TiO(OH)2 (Ima2)
functional: r2SCAN+D4
magnetic moment per atom: 0.00 μB per atom

Ag$_{2}$BaGeSe$_{4}$ (I222, No. 23)
functional: r2SCAN
mass per unit volume: 5.67 g cm⁻³
signed distance to the hull of all other phases (positive above): -26 meV per atom
E$_{coh}$: 3.57 eV/atom
expt.: density = 5.821 g/cm³ (orthorhombic, X-ray density)

C5H4 (C2/m)
functional: r2SCAN+rVV10
magnetic moment per atom: 0.00 μB per atom

K2BeGeSe4 (I-42m)
functional: G₀W₀@r2SCAN
minimum direct G0W0 band gap (r2SCAN starting point): 3.67 eV
lowest direct bandgap relative to the fundamental bandgap (one-shot GW from r2SCAN): 0.24 eV

Cd$_{2}$SbI (I-42d, No. 122)
functional: r2SCAN+rVV10
hole effective mass in the heaviest direction: 0.98 m_e
energy separation between the highest and second-highest valence bands at the VBM k-point: 0.26 eV
smallest vertical gap to the next band up among states near the conduction band edge: 1.51 eV
minimum VB1–VB2 splitting over states near the VBM: 0.00 eV
abs(E$_{c}$↑ − E$_{c}$↓): 0.00 eV
depth of the highest opposite-spin valence state below the valence band maximum: 0.00 eV

K2LiGaBi2 (Ibam)
functional: r2SCAN+rVV10, at 300 K with vibrations
vibrationally corrected r²SCAN volume at 300 K: 32.06 Å³ per atom

K2MgMo2O8·2H2O (P-1)
functional: r2SCAN+rVV10
cell volume per atom: 12.8 Å³ per atom

Zr$_{3}$Nb$_{2}$Ge$_{3}$B (P6$_{3}$/mcm, No. 193)
functional: r2SCAN
formation enthalpy: -0.86 eV/atom